First-principles data

1. Zr2NiAl3 in R-3m: r²SCAN D<sub>calc</sub> 5.37 g cm⁻³, energy relative to the most stable decomposition products 8 meV/atom, cohesive energy 5.10 eV atom⁻¹, DOS(E<sub>F</sub>) 0.27 per eV per atom